Calculated properties

KTiCd5 (No. 2) by DFT-r2SCAN -> computed bandgap 0.00 eV
FeNi4Al6 (No. 71) by DFT-r2SCAN -> elastic shear modulus 93 GPa, Young's modulus 231 GPa
Mg5Se3 (No. 123) by r²SCAN+rVV10 -> computed bandgap 0.00 eV
ScTi3N5 (No. 63) by DFT-r2SCAN -> formation enthalpy -1.78 eV/atom
(0001)-oriented Bi2GeTe4 surface (No. 166) by r²SCAN+D4 -> surface energy σ 0.12 J m⁻²
K5Ba3Nb4Mo4O24 (No. 5) by DFT-r2SCAN -> formation enthalpy -2.67 eV/atom
V2CuSn (No. 2) by DFT-r2SCAN -> formation enthalpy -0.07 eV/atom
La2WO5(O2) (No. 143) by r²SCAN+rVV10 -> volumetric mass density 7.07 g/cm³, energy relative to competing phases 58 meV atom⁻¹, cohesive energy Ec 6.61 eV/atom
Ga5BiP4 (No. 1) by r²SCAN+rVV10 -> formation enthalpy -0.37 eV/atom
RbNiO2 (No. 122) by r²SCAN+U -> volumetric mass density 4.56 g/cm³, energy relative to competing phases 58 meV atom⁻¹
Ag2GaAlO4 (No. 12) by DFT-r2SCAN -> volume per atom 11.5 Å³ per atom
CrHf2N2 (I4/mmm) by DFT-r2SCAN -> formation enthalpy -1.47 eV/atom
SmGdCrNiSi4 (Pmmn), (103) surface by DFT-r2SCAN -> surface energy σ 1.45 J m⁻²
CuPtMo2S6 (No. 156) by r²SCAN+rVV10 -> formation enthalpy -0.70 eV/atom
(001)-oriented Rb3Mg4Ga4NOF24 surface (No. 8) by DFT-r2SCAN (remark: may be polar) -> surface energy σ 0.45 J m⁻²
Bi2O3 (No. 146) by DFT-r2SCAN -> formation enthalpy -1.15 eV/atom; vs lab value: Bi2O3 (P21/c): formation enthalpy -138 kcal/mol (298 K)